Q: What does transition-state theory on ωB97M-V//r²SCAN+rVV10 give for the reaction O-H* + MoO2Cl2 → O-MoO2Cl* + HCl at a full inhibitor layer of butylphosphonic acid (bound by BuPO3H2 + OH* → PC4H10O3* + H2O; 0.7 per nm²) on methylated amorphous SiO2 (a model of SiOCH), with 2.8 Si-CH3 and 1.4 OH per nm² (1.45 nm² cell, gas at 10 Pa) (remark: not checked against measurements; an unconfirmed saddle; one patch of a glass that a learned potential made; the separated products may be too high; the slab may have a lower form; with estimated vibrations)?
A: The lg(r$_{net}$ / s⁻¹) per site, competing pathways excluded, T = 250 °C is -8.3, the lg(r$_{net}$ / s⁻¹) per site, competing pathways excluded, T = 400 °C is -6.5 and the lg(r$_{net}$ / s⁻¹) per site, competing pathways excluded, T = 550 °C is -5.3.

Q: What does transition-state theory on HSE06-D3(BJ)//r²SCAN+rVV10 give for the reaction [C2H3O2]* + Ru(chd)(CO)3 → [C2H3O2]Ru(chd)(CO)2* + CO (Ru(chd)(CO)3 = tricarbonyl(1,3-cyclohexadiene)ruthenium) at a full inhibitor layer of acetic acid (bound by AcOH + NH2* → C2H3O2* + NH3; 4.3 per nm²), less one molecule per cell, on amorphous Si3N4 with 4.3 NH2 and 4.3 NH per nm² (1.16 nm² cell, gas at 10 Pa) (remark: not checked against measurements; from a constrained structure, not a true saddle; its edge-sharing tetrahedra may be unusually reactive; one patch of a glass that a learned potential made; the separated products may be too high; the slab has a lower form; with estimated vibrations)?
A: The lg(r$_{net}$ / s⁻¹) per site, competing pathways excluded, T = 150 °C is -15.5, the lg(r$_{net}$ / s⁻¹) per site, competing pathways excluded, T = 250 °C is -12.6 and the lg(r$_{net}$ / s⁻¹) per site, competing pathways excluded, T = 350 °C is -10.7.